DFT results

* V_Si near the interface of 4H-SiC with SiO2 on both polar c-plane faces, 6.4 Å into the 4H-SiC from interface 2, the C face, (000-1), of 4H-SiC against SiO2, at a site bonded to 4 C: HSE06 hybrid DFT (remark: one site in one model) net spin moment (charge state -3) 1 μB, shortest distance across the vacancy, C-C (charge state -3) 3.37 Å, largest Hirshfeld spin of one atom, on C (charge state -3) 0.54 μB
* amorphous In-Ga-Zn oxide (In:Ga:Zn = 5:1:6), In atom (bonded to 5 O; to 6 O without the defect; 3.26 Å from the defect) at interstitial H (charge -1; as a hydroxyl; nearest metals Zn at 2.3 Å, Zn at 2.4 Å, Zn at 2.8 Å, Zn at 2.8 Å and In at 2.8 Å): HSE06 on r²SCAN geometries (remark: such values missed their lab check, which had only other elements; a learned potential made the glass; it may ionize in a larger cell; metals trap two of the electrons, and in HSE06 such forms are almost never as stable as charge +1; includes a lasting rearrangement of the glass) quadrupole coupling C_Q of ¹¹⁵In 304 MHz
* Σ5 (001) twist grain boundary in bcc Mo: RPBE (remark: the same calculation in r2SCAN missed its lab check) grain boundary energy 2.021 J/m²
* unsupported (100) nanosheet comprising 3 cationic layers of m-ZrO2 (P21/c), bare: r²SCAN+rVV10 (remark: this method missed its lab check) change from the bulk in the spacing between cation layers 1 and 2 (counted from the face with the higher vacuum level) -0.8 %, change from the bulk in the spacing between cation layers 2 and 3 (counted from the face with the higher vacuum level) -3.6 %
* deprotonation of [Ga(C5H7O2)(H2O)4]²⁺ in water to give [Ga(C5H7O2)(OH)(H2O)3]⁺ and H⁺, ligand, in any protonation state: acetylacetonate: ωB97M-V/SMD//B3LYP-D4 with 12 explicit outer waters (remark: this method missed its lab check; the method's mean absolute error on like measurements is 1.6 log units) pKa at 25 °C 5.0, standard Gibbs energy of reaction at 25 °C 28.5 kJ/mol
* bare Ru(0001), reaction [C2H3O2]* + Ru(dmpd)2 → dmpd* + [C2H3O2]Ru(dmpd)* (Ru(dmpd)2 = bis(2,4-dimethylpentadienyl)ruthenium) at a full inhibitor layer of acetic acid (bound by AcOH → C2H3O2* + ½ H2; 7.6 per nm²), 1.57 nm² cell, gas at 10 Pa: transition-state theory on optB88-vdW//r²SCAN+rVV10 (remark: not checked against measurements; a surface atom is drawn up, over an unknown barrier; from a constrained structure, not a true saddle; its electronic state is in doubt; with estimated vibrations) log10 of the rate constant of the reaction from the adsorbed state in s⁻¹ (250 °C) -62.8
* cubic CoSi2 (cobalt disilicide) [Fm-3m], freestanding 0.61 nm thick membrane with (111) surface orientation, made, 6 atomic layers, both faces Si-terminated and cut 0.77 Å above the next Co layer, with 8.2 F atoms/nm² adsorbed in an ordered layer on the top face, 300 K, current along [10-1], by projection on atomic spheres: r2SCAN meta-GGA share of the ballistic conductance (layer 6 from the top, Si) 7.9 %
* dissociation of adsorbed PH2 into PH* and H* on Si-terminated NiSi2(111): optB88-vdW//rev-vdW-DF2 (remark: the same calculation in rev-vdW-DF2 missed its lab check) activation barrier from the adsorbed reactant 0.86 eV
* reduced-density amorphous InGaZnO4 (ρ = 4.75 g cm⁻³), O atom (bonded to 2 In and 1 Ga at 1.86 to 2.14 Å), defect-free, quenched sample 1: LAK on r²SCAN geometries (remark: such values missed their lab check; a learned potential made the glass) quadrupole coupling C_Q of ¹⁷O 4.67 MHz
* an O vacancy near the interface of amorphous SiO2 on amorphous InGaZnO4 (model 2), 5.4 Å into the amorphous SiO2 from interface 1, total charge +1, reaction: Si-H-Si → Si-Si + H on a nearby anion: r2SCAN meta-GGA (remark: one path at one site in one model; the products have a lower arrangement; only H's modes are counted; not checked against measurements) zero-point correction to the forward barrier (with hydrogen) -0.086 eV, zero-point correction to the forward barrier (with deuterium) -0.061 eV, zero-point correction to the reverse barrier (with hydrogen) -0.164 eV, zero-point correction to the reverse barrier (with deuterium) -0.116 eV, zero-point correction to the reaction energy (with hydrogen) 0.077 eV, zero-point correction to the reaction energy (with deuterium) 0.055 eV
* complex of one oxygen vacancy and one added nitrogen atom near the boundary between an amorphous Al2O3 film and bixbyite-phase In2O3(001), 0.0 Å into the bixbyite In2O3 from interface 1: HSE06 hybrid DFT (remark: one site in one model; includes a wider rearrangement of the stack; not checked against measurements) binding energy (positive if bound) relative to a free N atom (charge +2 before and after) 2.74 eV, binding energy (positive if bound) relative to a free N atom (charge +1 before and after) 3.55 eV, binding energy (positive if bound) relative to a free N atom (Fermi level at the VBM of bixbyite In2O3) 4.19 eV, binding energy (positive if bound) relative to a free N atom (Fermi level at mid-gap of bixbyite In2O3) 2.89 eV
* the reaction BH3* → BH2* + H* on Cu(111): harmonic transition-state theory on rev-vdW-DF2 (remark: this method missed its lab check on barriers) log10 of the forward rate constant in s⁻¹ (200 °C) 7.1, log10 of the forward rate constant in s⁻¹ (300 °C) 8.2, log10 of the forward rate constant in s⁻¹ (400 °C) 9.0, log10 of the backward rate constant in s⁻¹ (300 °C, per site at unit coverages) 11.5, log10 of the reaction probability per collision from the gas (300 °C) 0.0
* gaseous SiS, name: silicon monosulfide: B2GP-PLYP-D3(BJ)//ωB97X-D3(BJ) (remark: not checked against measurements) vertical electron affinity 0.31 eV, adiabatic electron affinity 0.48 eV, anion vertical detachment energy 0.54 eV
* reaction Mo(N(CH3)2)2(NH3)* → Mo(N(CH3)2)2* + NH3* on Mo/N-terminated β-Mo2N(001): r²SCAN+rVV10//rev-vdW-DF2 (remark: the same calculation in rev-vdW-DF2 missed its lab check) activation barrier from the adsorbed reactant 1.34 eV
* dissociation of adsorbed COOH to adsorbed CO and OH on Sc/Si-terminated ScSi(010) (c < a < b setting): r²SCAN+rVV10//rev-vdW-DF2 (remark: the same calculation in rev-vdW-DF2 missed its lab check; the program warned about an electronic state; the saddle is mainly another motion than the bond's breaking) activation barrier from the adsorbed reactant 0.35 eV
* GaN in the flat-layer P6_3/mmc-type hexagonal structure (planarity imposed), 33.3% of cation sites occupied by La, clamped to the wurtzite phase's (0001) plane at 0% biaxial strain, one quasi-random Ga32La16N48 cell: HSE06 on r²SCAN+rVV10 geometries (remark: this method missed its lab check) computed band gap (counting any defect levels) 1.84 eV